Calculated properties

Formula & Space group & Theory & Result \\
\hline
AlGe$_{2}$La & P$\bar{3}$m1 & SevenNet-0 (machine-learned potential) & elastic tensor component C$_{44}$ 9.01 GPa; VRH Poisson's ratio 0.425; polycrystalline longitudinal sound velocity 3.653 km/s; transverse wave speed c$_{T}$ in a polycrystalline solid 1.321 km/s; Θ$_{D}$ (elastic) 156.5 K \\
Ag$_{3}$Al$_{4}$CuO$_{8}$ & R$\bar{3}$m & MACE-MPA-0 (machine-learned potential) & elastic tensor component C$_{44}$ 34.65 GPa; largest normal-mode wavenumber at the simulation cell's Brillouin-zone center 665.2 cm-1; formation energy referenced to the R$\bar{3}$m phases of CuAlO$_{2}$ and AgAlO$_{2}$ 14.26 meV/atom; VRH Poisson's ratio 0.307 \\
AlSi$_{2}$Ta$_{5}$ & I4/mcm & PET-OMAD-S (machine-learned potential) & elastic tensor component C$_{44}$ 108.4 GPa; VRH Poisson's ratio 0.253 \\
mu-Co$_{7}$Ta$_{6}$ & - & MACE-MPA-0 (machine-learned potential) & elastic tensor component C$_{44}$ 66.41 GPa; VRH Poisson's ratio 0.344; polycrystalline longitudinal sound velocity 4.830 km/s; transverse wave speed c$_{T}$ in a polycrystalline solid 2.356 km/s; Θ$_{D}$ (elastic) 328.7 K \\